According to PET-OMat-S (machine-learned potential), the Sc-Pd-Cu-Ni compound ScPdCu<sub>3</sub>Ni in R3m (+0.5% biaxial strain parallel to (0001)) has a strain-induced change in total energy of 0.463 meV per atom and a ⟨σ<sub>∥</sub>⟩ (tension positive) of 1.104 GPa.